HSE predicts that ZnPb4Se4Te [I4mm] has a calculated energy band gap of 0.8 eV. DFT-LDA gives VNi4Al [C2/m] a density of states within about 0.4 eV of the Fermi energy of 0.845 states/eV per atom. SG4 predicts that Ta7NbC4 [P3m1] has a ΔHf of -0.7 eV/atom. MS-PBEl predicts that Al substituting for Sn in SnSi2Ge3 [P21] (1 in 4) has a calculated largest Eg near the Fermi energy of 0.690 eV and a calculated HOMO-LUMO gap of 0.000 eV. HISS gives a (11-20)-oriented MoNiCu surface [P-6m2] (6.1 Å film) a calculated energy band gap of 0.0 eV. PET-OMat-S+D3(BJ) (machine-learned potential) gives the neutral tin self-interstitial in Sn3Pt2S10 [P-3m1] (45-atom cell, from the pure elements) (remark: doubtful: the cells may differ in a second way, such as a distortion that only some of them made, so their differences needn't come from the stated change) an E_f of 0.6 eV. r²SCAN predicts that Cr substituting for Mo (site 1 of 2) in delta-MoN [P63mc] (1 in 16) has a density of states within about 0.4 eV of the Fermi energy of 0.376 states/eV per atom. HSE predicts that a neutral lanthanum vacancy in MgLa2Si2 [P4/mbm] (30-atom cell, from the pure elements) (remark: doubtful: it includes the strain energy of another functional's geometry) has an E_f of 4.5 eV. GGA-PBEsol gives phosphorus-site germanium (site 1 of 2) in ordered AlP0.5As0.5 [R3] (1 in 8) a calculated largest Eg near the Fermi energy of 0.339 eV and a calculated HOMO-LUMO gap of 0.000 eV. DFT-LDA predicts that a neutral chlorine vacancy (site 2 of 3) in HMnCl3 [P-1] (30-atom cell) (remark: not the ground state) has a total magnetization of the cell of 29 μB and a maximum atom-resolved spin moment of 4.339 μB. r²SCAN predicts that a (110)-oriented WPtNi surface [I4mm] (3.8 Å film) has a surface energy per unit area of 2.6 J/m^2. HSE gives the (100) surface of Ca4GeS5 [I4] (13.3 Å film) an E_vac − E_CBM of 1.7 eV. PBEsol+DMFT gives CaFeIrP2 [I-4m2] a largest local d moment surviving at long times in the paramagnet of 0.298 μB and a largest instantaneous d-electron local moment of 1.685 μB. AM05 predicts that Zn substituting for Cu (next to 8 Al and 2 Ru) in RuIrCu2Al8 [P422] (1 in 8) has a density of states within about 0.4 eV of the Fermi energy of 0.439 states/eV per atom. optPBE-vdW predicts that a (010)-oriented TiAg2Cu3Al4 surface [Cm] (8.3 Å film) has a work function φ of 4.4 eV. GGA-PBEsol predicts that La6RhTe2 [P-62m] has a ΔHf of -0.9 eV/atom. r²SCAN gives a neutral calcium vacancy (next to 7 Au, 4 Ca and 5 Si) in Ca4Au5Si3 [Cm] (36-atom cell, from the pure elements) an E_f of 2.9 eV. GAM gives Ba2AuSb [Fm-3m] a calculated largest Eg near the Fermi energy of 0.454 eV and a calculated HOMO-LUMO gap of 0.454 eV. HSE gives titanium-site tantalum (next to 6 Ge) in Ti3SiGe2 [P6_3/mmc] (1 in 18) an energy of substitution of 0.9 eV. r²SCAN gives Pd5Zn4Al [P4/mmm] a cell length a of 3.100 Å, a cell length c of 14.54 Å, a ρ of 9.751 g cm⁻³, an average nearest-neighbor distance ⟨dNN⟩ of 2.619 Å and a smallest interatomic separation of 2.614 Å. HSE gives SrMg2AsP [Cmmm] a ΔHf of -1.0 eV/atom. DD-RSH-CAM gives Ba3W2O9 [R-3c] a calculated largest Eg near the Fermi energy of 6.659 eV and a calculated HOMO-LUMO gap of 6.659 eV. GGA-PBEsol gives MoGaO4 [I4_1md] a ΔHf of -1.9 eV/atom. mBEEF predicts that the (100) surface of Gd2S3-type Sc2O3 [Pnma] (8.4 Å film) has an ionization energy of 6.9 eV.